First-principles data

We ran r²SCAN+rVV10 on 3-atom niobium nucleus on α-cristobalite SiO₂(101) bearing 4.9 single (non-geminal) silanols per nm² (remark: this method missed its lab check; reactions weren't searched for, so a lower one may exist) and found that its ΔE (surface-bond-breaking vs lowest-energy intact configuration) is -4.22 eV.